crystal & case & theory & remark & reactant adsorption energy before reaction (negative means binding) [eV] & net reaction energy including product desorption, relative to the separated reactants [eV] & reaction energy to the adsorbed products, referenced to the separated reactants, excluding desorption [eV] & product desorption energy [eV] \\
\hline
Si(100)-(2×1), with one H on each dimer atom & etch step (*Si)2(*SiH)SiH + H2O(g) → (*Si)2(*SiH)Si(OH) + H2(g) (H2O replacing H), 1.18 nm² cell & rev-vdW-DF2//r2SCAN+rVV10 & not checked against measurements & -0.21 & -0.58 & -0.64 & 0.06 \\